{"formula": "ScWO4", "sg": "Cmmm", "xc": "r2SCAN+U", "heat of formation [eV atom⁻¹]": -2.92}
{"formula": "MnCuGa", "sg": "P63/mmc", "xc": "r²SCAN", "heat of formation [eV atom⁻¹]": -0.19}
{"formula": "Zr3Co2Zn", "sg": "P4/mmm", "case": "(103) surface plane", "xc": "r²SCAN", "WF [eV]": 3.87}
{"formula": "nickel tungstate", "sg": "P2/c", "xc": "r2SCAN+U+rVV10", "density [g/cm^3]": 7.99, "energy above the convex hull of competing phases [meV atom⁻¹]": -73}
{"formula": "BaInSb", "sg": "P3m1", "xc": "r2SCAN+rVV10", "average volume per atom [A^3/atom]": 35.8}
{"formula": "Bi3Se4", "sg": "R-3m", "xc": "rev-vdW-DF2", "density [g/cm^3]": 7.68, "energy above the convex hull of competing phases [meV atom⁻¹]": 52, "electronic density of states at the Fermi level N(E_F) [per eV per atom]": 0.37}
{"formula": "Cu2V2O7", "sg": "Fdd2", "observed": "density = 3.969 g/cm³ (α, single crystal, measured density)", "xc": "r²SCAN", "density [g/cm^3]": 4.03, "energy above the convex hull of competing phases [meV atom⁻¹]": 8, "atomisation energy per atom [eV atom⁻¹]": 5.25}
{"formula": "ScMg2Sn", "sg": "P4/mmm", "xc": "r²SCAN", "density [g/cm^3]": 4.08, "energy above the convex hull of competing phases [meV atom⁻¹]": -7, "atomisation energy per atom [eV atom⁻¹]": 3.07, "electronic density of states at the Fermi level N(E_F) [per eV per atom]": 0.35}
{"formula": "antiperovskite Sc3InN", "case": "compare: mixture", "xc": "PBEsol against the same mixture relaxed again", "PBEsol decomposition energy ΔE_decomp (compound minus competing-phase mixture) [meV atom⁻¹]": -149}
{"formula": "BaMg2S3", "sg": "Immm", "xc": "derived from r2SCAN and from the RPA on formation and cohesion (on r2SCAN's orbitals)", "RPA heat of formation per unit volume [kJ/cm³]": 13.54}
{"formula": "BaAg2S2", "sg": "P-3m1", "xc": "r2SCAN+rVV10", "shear modulus [GPa]": 19, "modulus of elasticity in tension [GPa]": 52}
{"formula": "Sr2NiRh", "sg": "R3m", "xc": "r²SCAN", "remark": "the magnetic order is undecided", "magnetization M [μ_B/atom]": 0.00}
{"formula": "Ti5Bi4", "sg": "I4/m", "xc": "r2SCAN+rVV10", "magnetization M [μ_B/atom]": 0.60}
{"formula": "RbSrCl3", "sg": "R-3", "xc": "r²SCAN", "magnetization M [μ_B/atom]": 0.00}
{"formula": "LuNiGa", "sg": "Pnma", "xc": "r²SCAN", "heat of formation [eV atom⁻¹]": -0.67}
{"formula": "B1 magnesium telluride", "observed": "MgTe (phase not stated): cohesive energy = 2.86 eV per atom (heats of formation); MgTe (wurtzite, P63mc): density = 3.86 g/cm³ (calculated (X-ray) density)", "xc": "r²SCAN", "density [g/cm^3]": 4.79, "atomisation energy per atom [eV atom⁻¹]": 2.98}